DFT results

## Sr₂RhCoSi₂ (space group P-4m2, No. 115)
TASK results
N(E) within ~0.4 eV of EF: 0.471 states/eV per atom